With GGA-PBEsol, we obtain for trigonal C6 Mo1 Si4 Ta1 (space group P3m1, No. 156) a near-Fermi-level density of states (DOS, window half-width ≈ 0.4 eV) of 0.322 states/eV per atom.

With rSCAN, we obtain for antiperovskite Sc3AlC (space group Pm-3m) (remark: doubtful: the average over energy may be far from the value at the Fermi level itself, and can even change the other way) a near-Fermi-level density of states (DOS, window half-width ≈ 0.4 eV) of 0.276 states/eV per atom.

Calculations on monoclinic Al1 Au1 Mg2 Pd1 (space group C2/c, No. 15) with GGA-PBEsol yield a near-Fermi-level density of states (DOS, window half-width ≈ 0.4 eV) of 0.345 states/eV per atom, a Voigt–Reuss–Hill shear modulus of 36.41 GPa, a modulus of elasticity (Hill average) of 96.40 GPa, a highest Γ-point phonon frequency of the simulation cell of 381.8 1/cm, a Poisson's ratio ν_H in the Hill approximation of 0.324 and a polycrystalline longitudinal elastic wave velocity v_l of 4.453 km/s.

Calculations on trigonal Se1 Te1 Zr1 (space group P3m1, No. 156) with r²SCAN yield a near-Fermi-level density of states (DOS, window half-width ≈ 0.4 eV) of 0.192 states/eV per atom.